DFT results

## MgGa2SnN4 [Fmm2]
r²SCAN results
volume per atom: 12.6 Å³ per atom

## CrWN2 [R3m], spins up-up-down
PBEsol results
remark: doubtful
energy relative to the ferromagnetically initialized state: -152.6 meV per Cr atom